Calculated properties

At the r2SCAN level, ScAsS2 in #15 shows a mean distance from the As site to its 2 nearest neighbours of 2.503 Å.

According to r2SCAN+D3(BJ), As2S3O2 in #15 has a mean distance from the As site to its 2 nearest neighbours of 2.264 Å.

At the HSE06 level, Rb2K2AgAuAs2 in Pm shows a mean distance from the As site to its 2 nearest neighbours of 2.524 Å.